Computed values

Formula  Case  Theory  Remark  Result
gaseous Si(O)H  name: hydridooxosilicon  ωB97M-V//ωB97X-D3(BJ)  -  O 2p share of the extra electron's orbital in the relaxed anion 30 %; Si 3p share of the extra electron's orbital in the relaxed anion 28 %; Si 3s share of the extra electron's orbital in the relaxed anion 19 %; H 1s share of the extra electron's orbital in the relaxed anion 18 %; share of the extra electron's orbital in the relaxed anion that lies outside the free atoms' occupied shells 5 %; root-mean-square radius of the extra electron's orbital in the relaxed anion 1.8 Å
gaseous PO2Br  name: bromodioxophosphorus  ωB97M-V//ωB97X-D3(BJ)  -  O 2p share of the extra electron's orbital in the relaxed anion 31 %; P 3s share of the extra electron's orbital in the relaxed anion 22 %; Br 4p share of the extra electron's orbital in the relaxed anion 21 %; P 3p share of the extra electron's orbital in the relaxed anion 17 %; share of the extra electron's orbital in the relaxed anion that lies outside the free atoms' occupied shells 8 %; root-mean-square radius of the extra electron's orbital in the relaxed anion 1.9 Å
gaseous ZnO  name: zinc monoxide  ωB97M-V//ωB97X-D3(BJ)  -  O 2p share of the extra electron's orbital in the relaxed anion 93 %; share of the extra electron's orbital in the relaxed anion that lies outside the free atoms' occupied shells 6 %; root-mean-square radius of the extra electron's orbital in the relaxed anion 1.1 Å
gaseous AsO2F  name: fluorodioxoarsenic  ωB97M-V//ωB97X-D3(BJ)  -  O 2p share of the extra electron's orbital in the relaxed anion 54 %; As 4s share of the extra electron's orbital in the relaxed anion 18 %; As 4p share of the extra electron's orbital in the relaxed anion 16 %; F 2p share of the extra electron's orbital in the relaxed anion 6 %; share of the extra electron's orbital in the relaxed anion that lies outside the free atoms' occupied shells 6 %; root-mean-square radius of the extra electron's orbital in the relaxed anion 1.7 Å
gaseous PbOCl  name: chlorooxolead  ωB97M-V//ωB97X-D3(BJ)  -  O 2p share of the extra electron's orbital in the relaxed anion 82 %; Cl 3p share of the extra electron's orbital in the relaxed anion 7 %; Pb 6p share of the extra electron's orbital in the relaxed anion 5 %; root-mean-square radius of the extra electron's orbital in the relaxed anion 1.5 Å
gaseous CoO2  name: cobalt dioxide  ωB97M-V//ωB97X-D3(BJ)  -  O 2p share of the extra electron's orbital in the relaxed anion 90 %; Co 3d share of the extra electron's orbital in the relaxed anion 8 %; root-mean-square radius of the extra electron's orbital in the relaxed anion 1.1 Å
gaseous SeO2F  name: fluorodioxoselenium  ωB97M-V//ωB97X-D3(BJ)  -  O 2p share of the extra electron's orbital in the relaxed anion 70 %; Se 4p share of the extra electron's orbital in the relaxed anion 10 %; Se 4s share of the extra electron's orbital in the relaxed anion 10 %; F 2p share of the extra electron's orbital in the relaxed anion 5 %; share of the extra electron's orbital in the relaxed anion that lies outside the free atoms' occupied shells 5 %; root-mean-square radius of the extra electron's orbital in the relaxed anion 1.7 Å
gaseous Sn(OMe)4  name: tetramethoxotin  ωB97M-V//ωB97X-D3(BJ)  -  O 2p share of the extra electron's orbital in the relaxed anion 34 %; Sn 5s share of the extra electron's orbital in the relaxed anion 28 %; Sn 5p share of the extra electron's orbital in the relaxed anion 24 %; C 2p share of the extra electron's orbital in the relaxed anion 4 %; root-mean-square radius of the extra electron's orbital in the relaxed anion 2.0 Å
gaseous dmamp  name: 1-dimethylamino-2-methyl-2-propoxyl radical  ωB97M-V//ωB97X-D3(BJ)  -  O 2p share of the extra electron's orbital in the relaxed anion 78 %; C 2p share of the extra electron's orbital in the relaxed anion 14 %; root-mean-square radius of the extra electron's orbital in the relaxed anion 1.5 Å
gaseous AsOF2  name: difluorooxoarsenic  ωB97M-V//ωB97X-D3(BJ)  -  O 2p share of the extra electron's orbital in the relaxed anion 63 %; As 4s share of the extra electron's orbital in the relaxed anion 12 %; F 2p share of the extra electron's orbital in the relaxed anion 11 %; As 4p share of the extra electron's orbital in the relaxed anion 9 %; root-mean-square radius of the extra electron's orbital in the relaxed anion 1.6 Å
gaseous SnOF  name: fluorooxotin  ωB97M-V//ωB97X-D3(BJ)  -  O 2p share of the extra electron's orbital in the relaxed anion 76 %; Sn 5s share of the extra electron's orbital in the relaxed anion 9 %; Sn 5p share of the extra electron's orbital in the relaxed anion 7 %; share of the extra electron's orbital in the relaxed anion that lies outside the free atoms' occupied shells 4 %; root-mean-square radius of the extra electron's orbital in the relaxed anion 1.6 Å
gaseous MnOCl  name: chlorooxomanganese  ωB97M-V//ωB97X-D3(BJ)  -  O 2p share of the extra electron's orbital in the relaxed anion 82 %; Mn 3d share of the extra electron's orbital in the relaxed anion 10 %; share of the extra electron's orbital in the relaxed anion that lies outside the free atoms' occupied shells 7 %; root-mean-square radius of the extra electron's orbital in the relaxed anion 1.3 Å
gaseous AlOCl2  name: dichlorooxoaluminium  ωB97M-V//ωB97X-D3(BJ)  -  O 2p share of the extra electron's orbital in the relaxed anion 89 %; Al 3p share of the extra electron's orbital in the relaxed anion 5 %; root-mean-square radius of the extra electron's orbital in the relaxed anion 1.2 Å
gaseous CoOCl2  name: dichlorooxocobalt  ωB97M-V//ωB97X-D3(BJ)  -  O 2p share of the extra electron's orbital in the relaxed anion 88 %; Co 3d share of the extra electron's orbital in the relaxed anion 7 %; Cl 3p share of the extra electron's orbital in the relaxed anion 5 %; root-mean-square radius of the extra electron's orbital in the relaxed anion 1.2 Å
gaseous MnO2Cl  name: chlorodioxomanganese  ωB97M-V//ωB97X-D3(BJ)  a ground state's spin is unsure  O 2p share of the extra electron's orbital in the relaxed anion 70 %; Mn 3d share of the extra electron's orbital in the relaxed anion 28 %; root-mean-square radius of the extra electron's orbital in the relaxed anion 1.3 Å
gaseous AsOCl2  name: dichlorooxoarsenic  ωB97M-V//ωB97X-D3(BJ)  -  O 2p share of the extra electron's orbital in the relaxed anion 47 %; Cl 3p share of the extra electron's orbital in the relaxed anion 29 %; As 4s share of the extra electron's orbital in the relaxed anion 12 %; As 4p share of the extra electron's orbital in the relaxed anion 10 %; root-mean-square radius of the extra electron's orbital in the relaxed anion 2.0 Å
gaseous W(CO)2(NO)  name: dicarbonyl(nitrosyl)tungsten  ωB97M-V//ωB97X-D3(BJ)  a ground state's spin is unsure; spin-contaminated  O 2p share of the extra electron's orbital in the relaxed anion 26 %; W 5d share of the extra electron's orbital in the relaxed anion 25 %; N 2p share of the extra electron's orbital in the relaxed anion 19 %; W 6s share of the extra electron's orbital in the relaxed anion 11 %; C 2p share of the extra electron's orbital in the relaxed anion 6 %; C 2s share of the extra electron's orbital in the relaxed anion 4 %
gaseous SeO2(OH)  name: hydroxodioxoselenium  ωB97M-V//ωB97X-D3(BJ)  -  O 2p share of the extra electron's orbital in the relaxed anion 74 %; Se 4p share of the extra electron's orbital in the relaxed anion 11 %; Se 4s share of the extra electron's orbital in the relaxed anion 9 %; share of the extra electron's orbital in the relaxed anion that lies outside the free atoms' occupied shells 4 %; root-mean-square radius of the extra electron's orbital in the relaxed anion 1.7 Å
gaseous IO2  name: iodine dioxide  ωB97M-V//ωB97X-D3(BJ)  -  O 2p share of the extra electron's orbital in the relaxed anion 57 %; I 5p share of the extra electron's orbital in the relaxed anion 39 %; root-mean-square radius of the extra electron's orbital in the relaxed anion 1.8 Å